{"compound": "glassy InGaZnO4", "system": "O atom (bonded to 2 Ga and 2 Zn; to 1 In, 1 Ga and 1 Zn without the defect; 3.38 Å from the defect) at interstitial H (charge -1; as a hydroxyl; nearest metals Zn at 2.4 Å, Zn at 2.4 Å, Zn at 2.5 Å, In at 2.7 Å and Ga at 2.8 Å)", "method": "r2SCAN meta-GGA", "remark": "not checked against measurements; a learned potential made the glass; metals trap two of the electrons, and in HSE06 such forms are almost never as stable as charge +1; includes a lasting rearrangement of the glass; without the cell's charged background, about 0.2 eV higher per unit of positive charge; with the core hole its sign may differ", "initial-state oxygen 1s core-electron binding energy minus its mean value in the film without defects [eV]": -0.34, "initial-state O 1s core-level binding energy shift relative to the same atom in the defect-free structure [eV]": 0.00}
{"compound": "4H-SiC", "system": "copper-for-carbon substitution (CuC), 4H polytype, C k site, charge state +3, Cu relaxed off-site, free-carrier scattering neglected, defect concentration 1×10²⁰ cm⁻³", "method": "r2SCAN + T-matrix and Boltzmann transport", "remark": "this method missed its lab check on dopants that give free carriers; the defect's scattering is probably a little low; may not be converged in the phonon mesh", "lattice thermal conductivity perpendicular to the c axis at 300 K [W/(m·K)]": 154, "κL ∥ c at 300 K [W/(m·K)]": 136}
{"compound": "α-cristobalite SiO2(101) with single silanols (one OH per surface Si) at 4.9 per nm²", "system": "reaction O-SiH(NMe2)2* + OH → O-Si(NMe2)2(OH)* + H (ligand's substitution by a radical; following O-H* + SiH(NMe2)3 → O-SiH(NMe2)2* + HNMe2; the grafted Si is bonded to one O of the surface), surface supercell of 1.63 nm²", "method": "r2SCAN+rVV10", "remark": "not checked against measurements; a higher saddle may lie on the way; depends on whether the radical takes a hydrogen bond; the surface has already gained unpaired spins", "activation energy from the adsorbed state [eV]": 0.02}
{"compound": "reaction Ti(N(CH3)2)* + H* → Ti* + HN(CH3)2* on Al-terminated Al3Ti(110)", "method": "harmonic transition-state theory on optB88-vdW//rev-vdW-DF2", "remark": "the same calculation in rev-vdW-DF2 missed its lab check on barriers; the program warned about an electronic state; a lower minimum lies just before the saddle", "common logarithm of the rate constant of the forward reaction in s⁻¹ per site, at 200 °C and unit coverages": -3.0, "common logarithm of the rate constant of the forward reaction in s⁻¹ per site, at 300 °C and unit coverages": -0.2, "common logarithm of the rate constant of the forward reaction in s⁻¹ per site, at 400 °C and unit coverages": 1.8}
{"compound": "diamond cubic Si", "system": "carbon interstitial (C_i), charge -1, spin 1/2, about Cs symmetry, nucleus: Si with 1 C at 1.76 Å and 2 Si at 2.28 Å, with the most spin", "method": "PBEsol on HSE06 geometries", "remark": "the isotropic part lacks core polarization", "Si-29 contact hyperfine constant [MHz]": -81.2, "anisotropic part b of the silicon-29 hyperfine interaction (where A∥ = a + 2b) [MHz]": -29.8}
{"compound": "vanadium silicide (VSi2)", "space_group": "P6222, hexagonal", "system": "hydrogen interstitial (H_i)", "method": "RPBE", "remark": "not checked against measurements", "formation energy relative to the most stable H site in the extreme V-rich limit, where a native defect has zero formation energy [eV]": 0.00, "formation energy relative to the most stable H site in the extreme Si-rich limit, where a native defect has zero formation energy [eV]": 0.44, "E_f − E_f,min for H sites at mid-range chemical potentials [eV]": 0.00}
{"compound": "an isolated pair of neutral Zn and Tl atoms", "system": "lowest electronic state found, positive if the Tl end is positive", "method": "scalar-relativistic r2SCAN", "dipole moment at a separation of 0.35 Å [D]": -0.05, "dipole moment at a separation of 0.4 Å [D]": -2.61, "dipole moment at a separation of 0.45 Å [D]": -4.30, "dipole moment at a separation of 0.5 Å [D]": -4.74, "dipole moment at a separation of 0.6 Å [D]": -3.36, "dipole moment at a separation of 0.7 Å [D]": -2.31}
{"compound": "monoclinic ZrO2", "system": "carbon interstitial (C_i), charge -1, spin 1/2, about C1 symmetry, nucleus: C with 1 O at 1.40 Å and 3 Zr at 2.19 to 2.47 Å, part of the defect and with the most spin", "method": "r2SCAN on HSE06 geometries", "remark": "this charge is never the stable one; in a test radical the isotropic part was over 25% off the all-electron value", "carbon-13 contact hyperfine coupling [MHz]": 87.6, "axial component b of the carbon-13 hyperfine tensor (A∥ = a + 2b) [MHz]": 55.2}
{"compound": "O vacancy near the interface of orthorhombic Hf0.5Zr0.5O2(100) on amorphous SiO2", "system": "within a-SiO2, 1.9 Å beyond interface 1, first shell of 2 Si", "method": "HSE06 hybrid DFT", "remark": "one site in one model; a metastable level; this method missed its lab check; includes rebonding", "vertical level above valence band of orthorhombic Hf0.5Zr0.5O2 (charge +1 to 0) [eV]": 4.86, "Franck-Condon relaxation energy in charge state 0 after the vertical transition from +1 [eV]": 3.70, "ΔQ between the relaxed geometries of charge states +1 and 0 [amu^½ Å]": 14.8}
{"compound": "clean W(110)", "system": "(cyclopentadienyl)tris(dimethylamido)hafnium adsorbed on a full inhibitor layer of (dimethylamino)trimethylsilane (bound by SiMe3(NMe2) → SiC5H14N* + ½ H2; 2.0 per nm²), lateral cell area 1.48 nm², under 10 Pa of gas", "method": "transition-state theory on optB88-vdW//r2SCAN+rVV10", "remark": "not checked against measurements; with estimated vibrations", "log10 θeq of the intact molecule at 250 °C, neglecting reactions": -7.4}
{"compound": "5-layer MoS2 with AbA CaC AcA CbC BcB stacking", "system": "anion positions in capital letters, lowest atomic plane first", "method": "optB86b-vdW", "remark": "not checked against measurements", "valence band edge Ev relative to the vacuum above the top surface [eV]": -5.545, "CB edge position vs. top vacuum level [eV]": -4.573}
{"compound": "bare Ru(0001)", "system": "Cl atom (bonded to 3 Ru of the surface) of the adsorbed product of the step TiCl4 → TiCl3* + Cl*, coverage 0.99 per nm²", "method": "PBEsol ΔSCF on r2SCAN+rVV10 geometries", "remark": "not checked against measurements; the product may have lower forms", "Cl 2p3/2 core-electron binding energy shift (ΔCEBE) relative to Cl bound to Ti in an isolated TiCl4 molecule once the adsorbate-free substrate's work function is added [eV]": -1.81}
{"compound": "bare TiSi2 (001) substrate (C54 phase)", "system": "C atom (in C2H6In; bonded to 3 H and In) of reacted InMe3 (split into C2H6In (on Si and Ti) and CH3 (on Si)), 0.64 nm⁻² coverage", "method": "RPBE ΔSCF on r2SCAN+rVV10 geometries", "remark": "its lab check passed, but had no case like this; the thin slab distorts; the surface is metastable, as it has a lower form; other products may be lower", "binding energy of the C 1s photoemission line (zero at the Fermi level, calibrated using one measured line) [eV]": 284.14}
{"compound": "near-interface N dangling bond back-bonded to two Ga and one Al for Si3N4 on polar Al0.25Ga0.75N faces", "system": "1.0 Å into the Al0.25Ga0.75N from interface 2, the N face, (000-1), of Al0.25Ga0.75N against Si3N4, total charge 0, reaction: N• + H2 → N-H + H", "method": "HSE06 hybrid DFT", "remark": "one path at one site in one model; the dangling bond's spin starts on another atom; the bonds that change differ from those named; the released atom ends up bonded, not free; an end point may not be fully relaxed; not checked against measurements", "reaction energy from isolated reactants to isolated products [eV]": 0.29}
{"compound": "S at the Σ13 (510) symmetric tilt grain boundary about [001] in bcc Mo", "system": "one segregated atom for every 0.76 nm² of boundary", "method": "r2SCAN meta-GGA", "remark": "not checked against measurements", "surface segregation energy from a substitutional site in bulk Mo, solute left at its as-cleaved site (negative if bound) [eV]": -4.95}
{"compound": "sublimation 1/2 Ga2(C8H18As)2(Et)4(s) → GaAsC12H28(g) (C8H18As has SMILES CC(C)(C)[As-]C(C)(C)C)", "system": "molecular solid, P2/c, 2 f.u. per primitive cell, assumed isostructural with the indium analogue", "method": "r2SCAN-D4//rev-vdW-DF2", "remark": "the same calculation in rev-vdW-DF2 missed its lab check on differences between like compounds", "electronic sublimation energy (no vibrational corrections) [kJ mol⁻¹]": 156.8, "ΔH_sub(298 K) [kJ mol⁻¹]": 149.8}
{"compound": "an extra Mn atom in amorphous SiO2", "system": "charge +1, Fermi level at mid-gap, mean over cells' lowest sites", "method": "r2SCAN+rVV10 on r2SCAN geometries", "remark": "not checked against measurements; a learned potential made the glass", "insertion energy relative to bulk Mn [eV]": 1.83, "dissolution energy with respect to a free Mn atom [eV]": -1.63}
{"compound": "Al(CH3) on Rh(211)", "system": "A = 1.07 nm²", "method": "optB88-vdW//rev-vdW-DF2", "remark": "not checked against measurements; at best metastable in rev-vdW-DF2; a forced packing, past saturation", "average formation energy per adsorbate with respect to solid Al, CH4 gas and H2 gas, 12.2 adsorbates/nm² [eV]": -0.96}
{"compound": "aqueous [Ce(C3H2O4)(OH)(H2O)6]", "system": "dodecahedral, doublet, ligand bound by 1 carboxyl O; ligand, in any protonation state: malonate", "method": "ωB97M-V/SMD//B3LYP-D4 with no outer waters", "ligand carboxyl O–Ce Wiberg bond order": 0.46, "Ce–OH Wiberg bond index": 0.81, "lowest Ce–H2O bond order (Wiberg)": 0.24, "max Wiberg BO for Ce–aqua bonds": 0.27}
{"compound": "ordered Hf0.5Zr0.5O2", "space_group": "Pc, monoclinic", "system": "interstitial oxygen paired with the hydrogen interstitial (O_i–H_i), ordered alloy, lowest-energy configuration for each charge state", "method": "DD-r2SCAN", "remark": "not checked against measurements", "relaxation volume (charge state -3, electron reservoir at the VBM) [Å3]": 11.2, "ΔV_rel (q = -3, EF = EC) [Å3]": 4.7, "strain derivative of the defect formation energy, dE_f/dε, for biaxial tension in the (001) plane, q = -3, EF at the VBM [meV/%]": -80, "first derivative of the defect formation energy with respect to tensile strain, [100] uniaxial stress, q = -3, Fermi level pinned at the top of the valence band [meV/%]": 74}
{"compound": "amorphous HfO2 surface with an OH density of 6.7 nm⁻²", "system": "butanoic acid adsorbed, lateral cell area 1.19 nm², under 10 Pa of gas", "method": "transition-state theory on HSE06-D3(BJ)//r2SCAN+rVV10", "remark": "not checked against measurements; one patch of a glass that a learned potential made", "log10 θeq of the intact molecule at 250 °C, neglecting reactions": -0.1}
{"compound": "H-terminated Si0.5Ge0.5(100)-(2×1) (one H per dimer atom)", "system": "C atom (in C12H15Ru; bonded to H, 2 C and Ru; one of 7 alike) of reacted (benzene)(1,3-cyclohexadiene)ruthenium (turned into C12H15Ru (with H from the slab, on Si)), 0.82 nm⁻² coverage", "method": "r2SCAN+rVV10", "remark": "one random arrangement of the alloy; other products may be lower", "C–H bond length [angstrom]": 1.08, "interatomic distance between bonded C atoms [angstrom]": 1.43, "C–Ru bond length [angstrom]": 2.12, "Δz above the uppermost heavy atom of the adsorbate-free surface [angstrom]": 1.2}
{"compound": "the gas-phase ion-pair formation e⁻ + YOBr → YO⁺ + Br⁻ + e⁻", "method": "ωB97M-V//ωB97X-D3(BJ)", "remark": "not checked against measurements", "0 K thermochemical limit for the reaction [eV]": 6.88}
{"compound": "a 3-layer stack of MoSe2 in AbA BcB AbA stacking", "system": "sites lettered from the bottom, anions in capitals", "method": "rev-vdW-DF2", "remark": "not checked against measurements", "valence band edge Ev relative to the vacuum above the top surface [eV]": -5.233, "CB edge position vs. top vacuum level [eV]": -4.219}
{"compound": "P63mc phase of GaN incorporating 1.2×10²¹ Sn atoms per cm³ in place of 2.78% of its Ga atoms", "system": "periodic dopants in the neutral charge state, lattice vectors of the r2SCAN-relaxed undoped host, spin-orbit effects omitted", "method": "LAK on r2SCAN geometries", "remark": "not checked against measurements", "Fermi energy EF above the conduction-band minimum (CBM) [eV]": 1.212}
{"compound": "polar orthorhombic (Pca21) Hf0.5Zr0.5O2 with Gd on 6.25% of the cation sites and compensating vacancies on 1.56% of the O sites", "system": "(111) film at 0% biaxial strain, one quasi-random Hf15Zr15Gd2O63 cell, uniform polarization reversal with oxygen crossing the cation planes, through Pbcm", "method": "DFT-LDA", "remark": "the same calculation in r2SCAN+rVV10 missed its lab check; real films switch at far lower fields", "intrinsic switching field from the maximum slope of the energy path, forward [MV/cm]": 18.3, "Ec,int from the path's maximum slope, backward direction [MV/cm]": 17.3}
{"compound": "gas-phase dissociative electron attachment e⁻ + Pt(MeCp)Me3 → PtMe3⁻ + MeCp", "method": "ωB97M-V//ωB97X-D3(BJ)", "remark": "not checked against measurements", "0 K thermochemical limit for the reaction [eV]": 1.26}
{"compound": "clean Cu(111)", "system": "reaction pyridine → C5H4N* + H* (by C-H scission), lateral cell area 0.88 nm², under 10 Pa of gas", "method": "transition-state theory on r2SCAN+rVV10", "remark": "this method missed its lab check on sticking probabilities; assumes that the H is carried off", "log₁₀ of the net reaction rate per surface site (s⁻¹) at 150 °C, side reactions ignored": 0.2, "log₁₀ of the net reaction rate per surface site (s⁻¹) at 250 °C, side reactions ignored": 0.2, "log₁₀ of the net reaction rate per surface site (s⁻¹) at 350 °C, side reactions ignored": 0.3, "log₁₀ of the net reaction rate per surface site (s⁻¹) at 450 °C, side reactions ignored": 0.3}
{"compound": "tetragonal PbTiO3", "space_group": "P4mm", "system": "Cr on Pb's site", "method": "HSE06 hybrid DFT", "shortest Cr–O bond length, q = +3 [angstrom]": 1.52, "displacement of Cr from the lattice site in charge state +3 [angstrom]": 0.92, "shortest Cr–O bond length, q = +1 [angstrom]": 1.85, "displacement of Cr from the lattice site in charge state +1 [angstrom]": 0.73, "shortest Cr–O bond length, q = 0 [angstrom]": 1.98, "displacement of Cr from the lattice site in charge state 0 [angstrom]": 1.11}
{"compound": "interface-adjacent O vacancy in the SiO2/4H-SiC(1-100) heterostructure", "system": "within a-SiO2, 4.6 Å beyond interface 2, first shell of 2 Si", "method": "TASK", "remark": "one site in one model; not converged with the cell's size; the same calculation in HSE06 missed its lab check", "+2/+1 trap level above the valence band edge of 4H-SiC [eV]": 0.92}
{"compound": "clean Co(0001)", "system": "O atom (in ClMoO2; bonded to Mo) of reacted MoO2Cl2 (split into ClMoO2 (on Co) and Cl (on Co)), 1.19 nm⁻² coverage", "method": "r2SCAN+rVV10", "remark": "other products may be lower", "O–Mo bond length [angstrom]": 1.68, "Δz above the uppermost heavy atom of the adsorbate-free surface [angstrom]": 3.1}
{"compound": "bare RuAl(110)", "system": "C atom (bonded to H and 2 C, and to Ru of the surface; one of 4 alike) of intact adsorbed aniline, coverage 1.00 per nm²", "method": "RPBE ΔSCF on r2SCAN+rVV10 geometries", "remark": "its lab check passed, but had no case like this", "binding energy of the C 1s photoemission line (zero at the Fermi level, calibrated using one measured line) [eV]": 284.27}